Calculated properties

We ran transition-state theory on r2SCAN+rVV10 on the reaction C8H17S* → C8H17* + S* at a full inhibitor layer of 1-octanethiol (bound by OctSH → C8H17S* + ½ H2; 6.1 per nm²) on pristine W(110) (simulation cell cross-section 1.48 nm²) (remark: this method missed its lab check on layers' densities and losses; with estimated vibrations) and found that its Arrhenius activation energy of the forward reaction (250 °C) is 0.68 eV, its log10 of the prefactor of the forward reaction in s⁻¹ (250 °C) is 13.1, its log10 of the rate constant of the forward reaction in s⁻¹ (250 °C) is 6.6 and its log10 of the forward rate per site in s⁻¹, ignoring the reverse reaction (250 °C) is 6.6.
When the reaction C6H11O* + H* → C6H12O at a full inhibitor layer of 3-hexyne (bound by hexyne + H* → C6H11*; 3.1 per nm²) on O-terminated TiN(111) with 1 ML O on the sites of the next N layer and H on 1/3 of the O atoms (simulation cell cross-section 1.62 nm²) is calculated with transition-state theory on rev-vdW-DF2//r2SCAN+rVV10 (remark: r2SCAN+rVV10 missed its lab check on layers' densities and losses), the Arrhenius activation energy of the forward reaction (250 °C) is 1.58 eV, the log10 of the rate constant of the forward reaction in s⁻¹ (250 °C) is -2.1, the log10 of the reverse rate constant in s⁻¹ (250 °C) is 11.7, the Arrhenius activation energy of desorption of the gaseous product (250 °C) is 0.70 eV and the log10 of the rate constant of desorption of the gaseous product in s⁻¹ (250 °C) is 12.0.
When the reaction C4H9S* → C4H9* + S* at a full inhibitor layer of butanethiol (bound by BuSH → C4H9S* + ½ H2; 5.6 per nm²) on pristine Cu(110) (simulation cell cross-section 1.08 nm²) is calculated with transition-state theory on rev-vdW-DF2//r2SCAN+rVV10 (remark: r2SCAN+rVV10 missed its lab check on layers' densities and losses; other bonds change too; with estimated vibrations), the Arrhenius activation energy of the forward reaction (250 °C) is 1.11 eV, the log10 of the rate constant of the forward reaction in s⁻¹ (250 °C) is 2.8 and the log10 of the forward rate per site in s⁻¹, ignoring the reverse reaction (250 °C) is 2.8.
We ran transition-state theory on r2SCAN+rVV10 on the reaction C8H11O3Si* + H* → C8H12O3Si at a full inhibitor layer of trimethoxy(phenyl)silane (bound by SiPh(OMe)3 + H* → SiC8H11O2* + CH4O; 2.5 per nm²) on OH-terminated amorphous HfO2 (6.7 OH nm⁻²) (simulation cell cross-section 1.19 nm²) (remark: this method missed its lab check on layers' densities and losses; an unconfirmed saddle; one patch of a glass that a learned potential made; with estimated vibrations) and found that its Arrhenius activation energy of the forward reaction (250 °C) is 1.20 eV, its log10 of the prefactor of the forward reaction in s⁻¹ (250 °C) is 13.0, its log10 of the rate constant of the forward reaction in s⁻¹ (250 °C) is 1.4 and its log10 of the reverse rate constant in s⁻¹ (250 °C) is 7.7.
When the reaction C8H20NSi* → CH2* + C7H18NSi* at a full inhibitor layer of butyl(dimethylamino)dimethylsilane (bound by SiMe2(nBu)(NMe2) → SiC8H20N* + ½ H2; 2.0 per nm²) on pristine Mo(110) (simulation cell cross-section 1.54 nm²) is calculated with transition-state theory on r2SCAN+rVV10 (remark: this method missed its lab check on layers' densities and losses; an unconfirmed saddle; with estimated vibrations), the Arrhenius activation energy of the forward reaction (250 °C) is 0.31 eV, the log10 of the prefactor of the forward reaction in s⁻¹ (250 °C) is 13.5, the log10 of the rate constant of the forward reaction in s⁻¹ (250 °C) is 10.5 and the log10 of the forward rate per site in s⁻¹, ignoring the reverse reaction (250 °C) is 10.5.